{"compound": "K3MoO4", "space_group": "P21/c", "system": "temperature: 300, mass of: K, mass: 85.5", "method": "Boltzmann equation in r2SCAN+U, with K's mass set to 85.5", "mean width of the phonons, as a share of their frequency, at 300 K by the Boltzmann equation in r2SCAN+U, with one element's mass changed [%]": 7.85, "share of the lattice thermal conductivity that is tunnelling between modes at 300 K by the Boltzmann equation in r2SCAN+U, with one element's mass changed [%]": 48.69, "share of the heat-carrying phonons' scattering that is by four-phonon collisions at 300 K by the Boltzmann equation in r2SCAN+U, with one element's mass changed [%]": 25.4, "free path beyond which half of the heat is carried at 300 K by the Boltzmann equation in r2SCAN+U, with one element's mass changed [nm]": 4.2}
{"compound": "triclinic Cs3NiO2(O2)", "space_group": "P-1", "system": "temperature: 300, mass of: Ni, mass: 235.0", "method": "Boltzmann equation in r2SCAN+U, with Ni's mass set to 235", "mean width of the phonons, as a share of their frequency, at 300 K by the Boltzmann equation in r2SCAN+U, with one element's mass changed [%]": 6.11, "share of the lattice thermal conductivity that is tunnelling between modes at 300 K by the Boltzmann equation in r2SCAN+U, with one element's mass changed [%]": 18.31, "share of the heat-carrying phonons' scattering that is by four-phonon collisions at 300 K by the Boltzmann equation in r2SCAN+U, with one element's mass changed [%]": 13.5, "free path beyond which half of the heat is carried at 300 K by the Boltzmann equation in r2SCAN+U, with one element's mass changed [nm]": 6.6}
{"compound": "MoBO3", "space_group": "R-3c", "system": "temperature: 300, mass of: Mo, mass: 27.0", "method": "Boltzmann equation in r2SCAN+U, with Mo's mass set to 27", "mean width of the phonons, as a share of their frequency, at 300 K by the Boltzmann equation in r2SCAN+U, with one element's mass changed [%]": 0.46, "share of the lattice thermal conductivity that is tunnelling between modes at 300 K by the Boltzmann equation in r2SCAN+U, with one element's mass changed [%]": 1.01, "share of the heat-carrying phonons' scattering that is by four-phonon collisions at 300 K by the Boltzmann equation in r2SCAN+U, with one element's mass changed [%]": 5.3, "free path beyond which half of the heat is carried at 300 K by the Boltzmann equation in r2SCAN+U, with one element's mass changed [nm]": 62.6}
{"compound": "rhombohedral nickel metasilicate (NiSiO3)", "space_group": "R-3", "system": "temperature: 300, mass of: Si, mass: 178.5", "method": "Boltzmann equation in r2SCAN+U, with Si's mass set to 178.5", "mean width of the phonons, as a share of their frequency, at 300 K by the Boltzmann equation in r2SCAN+U, with one element's mass changed [%]": 1.20, "share of the lattice thermal conductivity that is tunnelling between modes at 300 K by the Boltzmann equation in r2SCAN+U, with one element's mass changed [%]": 1.00, "share of the heat-carrying phonons' scattering that is by four-phonon collisions at 300 K by the Boltzmann equation in r2SCAN+U, with one element's mass changed [%]": 3.0, "free path beyond which half of the heat is carried at 300 K by the Boltzmann equation in r2SCAN+U, with one element's mass changed [nm]": 99.9}
{"compound": "MnInAsO6", "space_group": "P312", "system": "temperature: 300, mass of: In, mass: 45.0", "method": "Boltzmann equation in r2SCAN+U, with In's mass set to 45", "mean width of the phonons, as a share of their frequency, at 300 K by the Boltzmann equation in r2SCAN+U, with one element's mass changed [%]": 0.78, "share of the lattice thermal conductivity that is tunnelling between modes at 300 K by the Boltzmann equation in r2SCAN+U, with one element's mass changed [%]": 1.10, "share of the heat-carrying phonons' scattering that is by four-phonon collisions at 300 K by the Boltzmann equation in r2SCAN+U, with one element's mass changed [%]": 2.8, "free path beyond which half of the heat is carried at 300 K by the Boltzmann equation in r2SCAN+U, with one element's mass changed [nm]": 67.6}